Formula, System, Method, Remark, Segregation energy from its most stable site in bulk Mo (negative if bound) (most stable site) [eV]
S at the Σ3 (112)[1-10] symmetric tilt grain boundary (coherent twin) in bcc Mo, 1.37 solute atoms per nm², RPBE, the same calculation in r2SCAN missed its lab check, -0.54